[r²SCAN] ordered AgTe₀.₅S₀.₅ in Cmc2₁, No. 36: formation energy = -0.05 eV/atom
[PBEsol+SOC] KFeO₆Br in P312, No. 149, at 5 GPa: net magnetic moment = 0.22 μB/atom
[GGA-PBEsol] LaScO in P4/nmm, No. 129: lowest optical phonon at the zone centre (negative if imaginary) = 48.38 cm⁻¹
[HSE12s] Na₂ScCrO₄ in P2/m, No. 10: calculated band gap = 5.25 eV